DFT results

Calculations on In3SbSeTe5 in #8 with PBEsol+D3 (remark: doubtful: it includes the strain energy of another functional's geometry) yield a formation energy of -0.25 eV/atom.
Calculations on Nb3MoSe6Te2 in #6 with rev-vdW-DF2 yield a volume of 22.9 Å³/atom.
Calculations on Ag2ZnHgAs2S6 in #1 (on the lattice of Ag2CdHgAs2S6) with HSE06@PBE yield a calculated band gap of 2.32 eV.
With GW (G₀W₀@PBE), we obtain for K2AlBZrO6 in R3m a calculated band gap of 5.26 eV.
With DFT-PBE, we obtain for LiGaAsCl in I212121 a hole mass (harmonic mean over directions) of 0.754 m_e, a shear modulus (Hill average) of 11.39 GPa, a Young's modulus (Hill average) of 29.88 GPa, a Poisson's ratio (Hill average) of 0.312 and a longitudinal speed of sound in a polycrystal of 3.558 km/s.
With DFT-HSE06, we obtain for Ba2HfMnO6 in #123 (remark: not the ground state) a largest spin moment on one atom of 2.708 μB.
Calculations on B2 MgAg in #221 (+3% biaxial strain in the (001) plane) with TPSS yield a density of states within about 0.2 eV of the Fermi level of 0.288 states/eV per atom, a mean Fermi velocity of 12.54 10⁵ m/s, an energy relative to the unstrained cell of 7.660 meV/atom and a mean in-plane stress, positive in tension of 2.659 GPa.
With WC, we obtain for B1 aluminium phosphide (remark: doubtful: it includes the strain energy of another functional's geometry) an energy relative to the wurtzite structure of 225.7 meV/atom.
Calculations on a two-dimensional (2D) nanosheet of CdBrI with PBE0@PBE (remark: doubtful: the k-points may have missed a band edge, or a crossing of bands) yield a calculated band gap of 4.32 eV.
Calculations on indium gallium zinc oxide in #160 with DFT-r2SCAN yield an electron effective mass of 0.21 m_e. Experimentally, InGaZnO4 (amorphous) has an electron mass of 0.34 m_e.
Calculations on rutile SnO2 in P42/mnm (at 4 GPa) with HSE06@PBE yield a calculated band gap of 2.98 eV. Measurements on SnO2 (P42/mnm) find a band gap of 3.6 eV (n-type).
Calculations on CuInSn in I4mm with PET-OMat-S (machine-learned potential) yield a volume of 21.4 Å³/atom.
Calculations on V4CN3 in #156 with optB88-vdW yield a volume of 11.0 Å³/atom.
Calculations on Sr2HfGeO6 in #225 with revPBE yield an electron effective mass of 0.37 m_e.
Calculations on MnPtNi2 in #47 (+1% uniaxial strain along [001]) with DFT-PBE yield a volume of 12.9 Å³/atom.
Calculations on a two-dimensional (2D) nanosheet of CdZnF4 (+3.6% uniaxial strain along a shortest lattice vector, other dimensions held) with LAK yield an ionization potential of 9.09 eV.
Calculations on Ni6Ge2P in P-62m (+1% biaxial strain in the (0001) plane) with SevenNet-l3i5 (machine-learned potential) yield a volume of 11.8 Å³/atom.
Calculations on Rb2ScAgCl6 in #123 with DFT-PBE yield a hole mass (harmonic mean over directions) of 0.804 m_e.
Calculations on YScInN3 in Imm2 with PET-OMat-S (machine-learned potential) (remark: without LO-TO splitting) yield a highest zone-center phonon of 519 cm-1.
With HSE06@PBE, we obtain for InGa7Se8 in #156 (-3% biaxial strain in the (0001) plane) a calculated smallest direct gap of 2.064 eV.
With PET-OMat-S (machine-learned potential), we obtain for Co2PSb in #187 a bulk modulus of 152 GPa.
Calculations on TiNb3C2N2 in #160 with PET-OMat-S (machine-learned potential) yield a shear modulus (Hill average) of 143.1 GPa, a Young's modulus (Hill average) of 365.7 GPa, an elastic constant C11 of 471.5 GPa, an elastic constant C12 of 168.0 GPa, an elastic constant C13 of 183.8 GPa and an elastic constant C33 of 458.2 GPa.
Calculations on Sc2GaAlO6 in #8 with DFT-PBEsol yield a volume of 11.0 Å³/atom.
With DFT-PBE, we obtain for Al2Ga2P3As in Pm (at 1.5 GPa) a hole mass (harmonic mean over directions) of 0.296 m_e.
Calculations on rock-salt indium(III) nitride in #225 with DFT (LDA) yield a Poisson's ratio (Hill average) of 0.249, a longitudinal speed of sound in a polycrystal of 6.166 km/s, a transverse speed of sound in a polycrystal of 3.565 km/s and an elastic Debye temperature of 508.6 K. In experiments on InN (wurtzite, P63mc), the Debye temperature is 660 K (calorimetric, calorimetry).
With PET-OMAD-S (machine-learned potential), we obtain for YScAuGa in #215 a bulk modulus of 83 GPa.
Calculations on BaSrTa2O6 in #38 (at 8 GPa) with PET-OMat-S (machine-learned potential) yield a volume of 13.0 Å³/atom.
With DFT (LDA), we obtain for L12 AuAg3 in Pm-3m a density of states within about 0.2 eV of the Fermi level of 0.250 states/eV per atom and a mean Fermi velocity of 11.20 10⁵ m/s.
Calculations on iron ditelluride in #164 with DFT-PBE (remark: doubtful: it includes the strain energy of another functional's geometry) yield an energy relative to the Pnnm structure of 125.4 meV/atom.
With DFT-PBE, we obtain for Hf2ZrTiS8 in I-42m (remark: doubtful) an electron effective mass of 0.48 m_e.
Calculations on B2 BeCo with revTPSS yield a density of states within about 0.2 eV of the Fermi level of 0.888 states/eV per atom, a mean Fermi velocity of 3.676 10⁵ m/s, a spin polarisation near the Fermi level of -55.87 % and a largest spin moment on one atom of 0.388 μB.
Calculations on PdNi3 in #166 with EAM (force field) yield a bulk modulus of 152 GPa.